Al2NP (R3m, #160), +1% [1-100] uniaxial strain | LDA | cell volume per atom 14.7 Å^3/atom
Ti2RuFeO6 (R3), -2.25% uniaxial strain along [11-20] | GGA-PBEsol | strain energy 1.585 meV atom⁻¹ | tension-positive uniaxial stress -2.452 GPa
ordered Sn0.1Si0.4Ge0.5 (I-4m2, #119), -0.5% [110] uniaxial strain | GFN1-xTB (tight binding) | cell volume per atom 23.9 Å^3/atom
Sn2Ge3Si3 (Cm), -0.5% uniaxial strain along [100] | GGA-PBE | lattice parameter a 13.68 angstrom | unit-cell edge length b 4.155 angstrom | unit cell dimension c 7.210 angstrom | density 4.434 g/cm³ | avg. NN distance rNN 2.477 angstrom | shortest Ge–X distance (X in the first shell) 2.388 angstrom